DFT results

## SrMgSi(100) surface (space group #62), d$_{slab}$ = 3.9 Å
TASK results
calculated band gap: 0.00 eV

## CsLiHgF$_6$ (space group #149), neutral native F interstitial, calculated in a cell of 27 atoms
DFT-HSE06 results
remark: doubtful: the cells may differ in a second way, such as a distortion that only some of them made, so their differences needn't come from the stated change
DOS within ~0.4 eV of E$_F$: 0.287 states/eV per atom

## Ca4Pd2Au (space group R-3m), neutral Pd vacancy, 28-atom cell
HSE12s results
DOS within ~0.4 eV of E$_F$: 0.438 states/eV per atom

## CaAlSiO4F (space group C2/c)
TPSSh results
calculated maximum gap around the Fermi energy: 6.601 eV
calculated gap between the highest occupied and lowest unoccupied levels: 6.601 eV

## NaPb$_4$B$_3$N$_6$ (space group #229)
PET-OMAD-S (machine-learned potential) results
ΔE$_f$: -0.13 eV atom⁻¹

## InAlSbAs(11$\bar{2}$0) surface (space group #156), d$_{slab}$ = 17.3 Å
N12 results
calculated direct band gap: 0.523 eV

## HfTa$_4$Nb$_5$(101) surface (space group #123), d$_{slab}$ = 6.4 Å
DFT-HSE06 results
vacuum work function: 3.81 eV

## SrInN (space group P4/nmm), (100) surface, 5.8 Å film
PET-MAD-S 1.6 (machine-learned potential) results
surface energy: 0.99 J m-2

## SiO2 (space group P21/c), Ga substituting for Si (site 3 of 4), 1 in 16
rev-vdW-DF2 results
net spin magnetic moment per cell: 1 Bohr magnetons
maximum site-projected spin moment: 0.305 Bohr magnetons

## SrMgPdZn (space group #160), Ca at the Sr position, 1 out of 13
DFT-HSE06 results
DOS within ~0.4 eV of E$_F$: 0.424 states/eV per atom

## Ti$_2$NbMo$_3$N$_6$ (space group #146)
WC results
DOS within ~0.4 eV of E$_F$: 0.351 states/eV per atom

## Cd$_3$ZnSSe$_3$ (space group #38), neutral Cd vacancy (next to 1 S and 3 Se), calculated in a cell of 32 atoms
r²SCAN+D3(BJ)-ATM results
calculated maximum gap around the Fermi energy: 1.413 eV
calculated gap between the highest occupied and lowest unoccupied levels: 0.000 eV